DFT results

Formula	Functional	Remark	ΔE_rxn (species adsorbed separately) [eV]
the reaction CH3F* → CH3* + F* on Si-terminated CoSi2(111)	r2SCAN+rVV10//rev-vdW-DF2	not checked against measurements	-2.20